r2SCAN+U predicts that CaMn2O4 in P-6 has a bulk modulus of 114 GPa. r2SCAN meta-GGA predicts that a dilute Cu solute in Zr4TiN in C2/c has a heat of solution of Cu of 1.60 eV, a heat of solution of Cu at saturation of 2.19 eV, a change of volume by one atom of Cu of -9.8 Å³ and an excess of the heat at saturation over that from the element of 0.59 eV. r2SCANh predicts that tetragonal AgPH2S in P-4 has a net moment of 0.00 μB per atom. r2SCAN+D4 gives the (01-18) surface of 3R-TaSe2 in R3m a surface energy of 0.55 J/m². DD-r2SCANH with spin-orbit coupling gives monoclinic AgMgGaSe3 in Cm a calculated band gap of 1.67 eV. r2SCAN+rVV10 predicts that GdHg23Cd8PS31 in Cm (remark: the magnetic order is undecided) has a net moment of 0.11 μB per atom. HSE06 hybrid DFT predicts that Heusler Ni2ZnGe has a calculated band gap of 0.00 eV. r2SCAN meta-GGA gives orthorhombic La4Y8Ni8Cu4Si20SeS3 in Pmm2 an elongation of the equilibrium shape of 1.06, a flatness of the equilibrium shape of 4.1, a share of the equilibrium shape on its main form of face of 68 %, a mean surface energy of the equilibrium shape of 0.61 J/m², a formation energy of a 5 nm particle of -0.867 eV per atom and a sphericity of the equilibrium shape of 0.66. RPBE predicts that the (1 1 0) orthorhombic YbNi4Si surface in Cmmm (remark: on the YbNi side of (110), nearest to Ni) has a barrier to splitting gaseous N2 in RPBE of 1.00 eV, a barrier to splitting adsorbed N2 in RPBE of 1.90 eV, a transition-state energy for splitting N2 in RPBE of 1 eV and an energy of N2's fragments side by side in RPBE of 0.60 eV. HSE06 hybrid DFT gives tetragonal ZnGa2P4H4 in I-4 a net moment of 0.00 μB per atom. r2SCAN meta-GGA gives interstitial H in half-Heusler TiNiSn in F-43m a volume that one added H atom takes up of 2.8 Å³ and a change of the cell's net moment with one H atom added of 0.00 μB. HSE06 hybrid DFT gives triclinic Cs9Rb10In(N3)20 in P1 a calculated band gap with spin-orbit coupling of 4.49 eV. HSE06+D3 gives rhombohedral Li2GeI2Br2 in R-3m a calculated least direct gap of 3.05 eV, a calculated band gap with spin-orbit coupling of 2.65 eV, a density of 4.23 g/cm³ and an energy above competing phases of 40 meV/atom. r2SCAN+U+rVV10 gives the (0 1 1) monoclinic MnC2H3PO6·2H2O surface in P21/c a surface energy of 0.48 J/m². r2SCAN meta-GGA predicts that orthorhombic MgTi4N5 in Immm has a calculated band gap of 0.00 eV. r2SCAN meta-GGA predicts that triclinic Sc10C3O8 in P-1 has a flatness of the equilibrium shape of 1.06, a share of the equilibrium shape on its main form of face of 30 %, a mean surface energy of the equilibrium shape of 1.25 J/m², a formation energy of a 5 nm particle of -2.629 eV per atom and a sphericity of the equilibrium shape of 0.84.